Al₂GaInS₆ (R3) was studied in DFT (PBE), where its V/N equals 19.1 Å³/atom.
the antifluorite Li₂O (111) surface (10.5 Å thick film) was studied in SevenNet-0 (machine-learned potential), where its E_surf equals 0.48 J/m2.
Within DFT (PBEsol), a (0001) film of Cu2Al3 (about 10 Å thick, with Sn for the outermost Al) is found to have an avg. NN distance rNN of 2.513 Å, a distance between the outermost atomic planes of 9.188 Å and a nearest-neighbour distance from a substitution site to the rest of the slab of 2.735 Å.
the ordered CdS₀.₅Se₀.₅ (112̄0) surface (P3m1) (4.2 Å thick film) was studied in DFT (PBEsol), where its E_surf equals 0.30 J/m2.